{"formula": "C₃H₅ClCu₂N₄S", "sg": "No. 15", "xc": "r2SCAN+rVV10", "nearest neighbours (C–H) [Å]": 1.09, "nearest neighbours (N–N) [Å]": 1.31, "nearest neighbours (C–N) [Å]": 1.34, "nearest neighbours (C–S) [Å]": 1.74, "nearest neighbours (Cu–N) [Å]": 1.96, "nearest neighbours (Cu–Cl) [Å]": 2.33}
{"formula": "Ta4Cu3", "sg": "P6/mmm", "xc": "r2SCAN meta-GGA", "mean Bader charge (Ta) [e]": 0.47, "mean Bader charge (Cu) [e]": -0.63}
{"formula": "PrMgPt", "sg": "P-62m", "xc": "r2SCAN meta-GGA", "nearest neighbours (Mg–Pt) [Å]": 2.74, "nearest neighbours (Pr–Pt) [Å]": 3.08}
{"formula": "Hf₃CoRhCuAl₃", "sg": "No. 174", "xc": "r2SCAN meta-GGA", "formation energy [eV per atom]": -0.64}
{"formula": "PdIr₃Se₈", "sg": "No. 12", "xc": "r2SCAN+rVV10", "wavelength (dip in reflectance) [nm]": 460, "reflectance (dip in reflectance) [%]": 38}
{"formula": "Sc₅Cu₂Sb", "sg": "No. 140", "xc": "r2SCAN meta-GGA", "colour CIELAB (L*)": 72, "colour CIELAB (a*)": 1, "colour CIELAB (b*)": 11, "colour CIELAB (C*)": 11}
{"formula": "MnNi₂", "sg": "No. 141", "xc": "r2SCAN meta-GGA", "site moments (Mn) [μB]": 3.56}
{"formula": "Pb₂TiVO₆", "sg": "No. 107", "xc": "r2SCAN+U", "distance to the next valence band of its spin [eV]": 0.72}